With SevenNet-l3i5+D3(BJ) (machine-learned potential), we obtain for NaAgBaSe2 [#67] a VRH shear modulus G of 14.45 GPa, a modulus of elasticity (Hill average) of 38.50 GPa, a VRH Poisson's ratio of 0.332, a longitudinal sound velocity v_l (polycrystalline) of 3.270 km/s, a transverse wave speed c_T in a polycrystalline solid of 1.639 km/s and a Debye temperature (elastic) of 184.0 K.
Calculations on Hg3Zn3Se5Te [#156] with Stillinger-Weber (force field) yield a VRH shear modulus G of 21.74 GPa, a modulus of elasticity (Hill average) of 58.15 GPa, an elastic tensor component C11 of 95.92 GPa, an elastic tensor component C12 of 46.98 GPa, an elastic tensor component C13 of 40.86 GPa and an elastic tensor component C33 of 87.58 GPa.
With rVV10, we obtain for antimonous chloride [#162] a VRH shear modulus G of 5.69 GPa, a modulus of elasticity (Hill average) of 14.87 GPa, an elastic tensor component C11 of 27.07 GPa, an elastic tensor component C12 of 13.79 GPa and an elastic tensor component C13 of 4.90 GPa.
Calculations on ordered Hg0.75Mg0.25S0.25Te0.75 [#160] with MACE-MPA-0 (machine-learned potential) yield a VRH shear modulus G of 13.01 GPa, a modulus of elasticity (Hill average) of 34.83 GPa, an elastic tensor component C11 of 58.97 GPa, an elastic tensor component C12 of 28.91 GPa, an elastic tensor component C13 of 21.57 GPa and an elastic tensor component C33 of 61.13 GPa.
Calculations on Mg2Cd2S3Se [Cmm2] with DFT (r2SCAN) yield a VRH shear modulus G of 18.26 GPa, a modulus of elasticity (Hill average) of 49.58 GPa, a VRH Poisson's ratio of 0.357, a longitudinal sound velocity v_l (polycrystalline) of 4.681 km/s and a transverse wave speed c_T in a polycrystalline solid of 2.205 km/s.
Calculations on MgRaPH [#156] with PET-MAD-S 1.6 (machine-learned potential) yield a VRH shear modulus G of 18.65 GPa, a modulus of elasticity (Hill average) of 48.80 GPa, an elastic tensor component C11 of 79.13 GPa, an elastic tensor component C12 of 37.27 GPa, an elastic tensor component C13 of 30.27 GPa and an elastic tensor component C33 of 46.33 GPa.
With PET-OMat-S (machine-learned potential), we obtain for ordered Ti2Sn0.5Si0.5N [#187] a VRH shear modulus G of 91.34 GPa, a modulus of elasticity (Hill average) of 230.8 GPa, an elastic tensor component C11 of 248.4 GPa, an elastic tensor component C12 of 97.94 GPa, an elastic tensor component C13 of 119.7 GPa and an elastic tensor component C33 of 301.5 GPa.
With SevenNet-0 (machine-learned potential), we obtain for Cu4RuTa [#216] a VRH shear modulus G of 27.08 GPa, a modulus of elasticity (Hill average) of 77.26 GPa, an elastic tensor component C11 of 223.6 GPa, an elastic tensor component C12 of 151.4 GPa, an elastic tensor component C44 of 22.32 GPa and a VRH Poisson's ratio of 0.427.
Calculations on Pd6Fe5Ge [#71] with PET-OMat-S (machine-learned potential) yield a VRH shear modulus G of 57.85 GPa, a modulus of elasticity (Hill average) of 152.4 GPa, a VRH Poisson's ratio of 0.317, a longitudinal sound velocity v_l (polycrystalline) of 4.709 km/s, a transverse wave speed c_T in a polycrystalline solid of 2.436 km/s and a Debye temperature (elastic) of 336.4 K.
With MACE-MPA-0 (machine-learned potential), we obtain for Zn4PdPt5 [#123] a VRH shear modulus G of 65.59 GPa, a modulus of elasticity (Hill average) of 175.3 GPa, an elastic tensor component C11 of 289.1 GPa, an elastic tensor component C12 of 100.4 GPa, an elastic tensor component C13 of 151.0 GPa and an elastic tensor component C33 of 227.4 GPa.
Calculations on Fe7Co2 [P-3m1] with PET-OMat-S (machine-learned potential) yield a VRH shear modulus G of 89.34 GPa, a modulus of elasticity (Hill average) of 228.4 GPa, an elastic tensor component C11 of 305.5 GPa, an elastic tensor component C12 of 113.4 GPa, an elastic tensor component C13 of 97.00 GPa and an elastic tensor component C33 of 320.1 GPa.
With MACE-MPA-0 (machine-learned potential), we obtain for TlSrO6I [#149] a VRH shear modulus G of 29.06 GPa, a modulus of elasticity (Hill average) of 76.40 GPa, an elastic tensor component C11 of 147.9 GPa, an elastic tensor component C12 of 88.95 GPa, an elastic tensor component C13 of 35.23 GPa and an elastic tensor component C33 of 72.44 GPa.